Simulation summary

When AlHCp adsorbed on Al-terminated θ-CuAl2(001) is calculated with optB88-vdW//rev-vdW-DF2 (remark: the same calculation in rev-vdW-DF2 missed its lab check), the formation energy w.r.t. Al(s) + CH4(g) + H2(g) is 4.93 eV. When a Si vacancy defect near the (110) Si/SiO2 interface (1.0 Å into the Si from interface 1, at a site bonded to 1 O + 3 Si, Fermi level at the VBM of Si, against Si) is calculated with HISS (remark: one site in one model; includes a wider rearrangement of the stack; not checked against measurements), the formation energy (q = +1) is 1.98 eV, the formation energy (q = 0) is 2.38 eV, the formation energy (q = -1) is 3.67 eV and the formation energy (q = -2) is 5.61 eV. When V_O filled by one H in low-density amorphous InGaZnO4 (mass density 5.24 g/cm³) (site neighbors: 2 × In and 2 × Zn, 3-site mean, Fermi level: CBM, references: ½O2, ½H2) is calculated with HSE06 (remark: a learned potential made the glass; not checked against measurements), the defect formation energy, q = +1 is 3.32 eV. When the CF3C(O)CCO/Cu(111) adsorption system is calculated with RPBE//rev-vdW-DF2 (remark: the same calculation in rev-vdW-DF2 missed its lab check), the formation energy with H2O(g), CH4(g), HF(g) and H2(g) as reference species is 9.65 eV. When Ru(chd) adsorbed on Al-terminated RuAl(100) precovered with 9.3 Al per nm² (1.07 nm² cell, chd: 1,3-cyclohexadiene) is calculated with r2SCAN+rVV10//rev-vdW-DF2 (remark: the same calculation in rev-vdW-DF2 missed its lab check on clean surfaces), the formation energy w.r.t. Ru(s) + CH4(g) + H2(g) is 4.55 eV and the change in E_ads with respect to the pristine surface (positive = less strongly bound) is -1.72 eV. We ran r2SCAN on a substitutional chlorine impurity (Cl_O) in amorphous In-Ga-Zn-O of composition In:Ga:Zn = 1:2:1 (O site, original bond lengths Zn–O 1.99 Å, In–O 2.16 and 2.23 Å, Ga–O 2.18 Å, EF at the CBM, referenced to ½Cl2 and ½O2) (remark: a learned potential made the glass; not checked against measurements; one site in one model) and found that its defect formation energy, q = +1 is 1.73 eV. We ran RPBE//rev-vdW-DF2 on Hf(NH)Br2 on Hf/N-terminated HfN(100) (remark: the same calculation in rev-vdW-DF2 missed its lab check) and found that its formation energy ΔEf with respect to solid hafnium and gaseous HBr, NH3 and H2 is -4.65 eV. We ran optB88-vdW//rev-vdW-DF2 on Mo(PF3) adsorbed on Si-terminated hexagonal MoSi2(10-11) (remark: the same calculation in rev-vdW-DF2 missed its lab check) and found that its formation energy ΔEf with respect to solid molybdenum and gaseous HF, PH3 and H2 is -1.77 eV. We ran HSE06 on an O vacancy near the interface of amorphous Al2O3 on amorphous SiO2 (0.6 Å into the amorphous Al2O3 from interface 1, at a site bonded to 1 Al + 1 Si, Fermi level at the VBM of amorphous Al2O3, against O2 molecules) (remark: one site in one model; a lower structure may be missing; not checked against measurements) and found that its formation energy (q = +2) is 0.01 eV. We ran RPBE//rev-vdW-DF2 on CH3C(C)CH3 adsorbed on Ru(0001) (remark: the same calculation in rev-vdW-DF2 missed its lab check) and found that its formation energy referenced to gas-phase CH4 and H2 is 3.62 eV. We ran HISS on interstitial O near the interface of amorphous Al2O3 on amorphous InGa3Zn2O8 (2.9 Å into the amorphous Al2O3 from interface 2, bonded to 2 O at charge +2, bonded to 3 Al at charge -2, Fermi level at the VBM of amorphous InGa3Zn2O8, against O2 molecules) (remark: one site in one model; not checked against measurements) and found that its formation energy (q = +2) is -1.64 eV, its formation energy (q = +1) is -1.01 eV, its formation energy (q = 0) is 1.19 eV, its formation energy (q = -1) is 4.17 eV and its formation energy (q = -2) is 6.85 eV. We ran optB88-vdW//rev-vdW-DF2 on adsorbed Ir(CH3NC(CH3)NCH2) on Ir(111) (remark: the same calculation in rev-vdW-DF2 missed its lab check) and found that its formation energy ΔEf with respect to solid iridium and gaseous CH4, NH3 and H2 is 4.38 eV.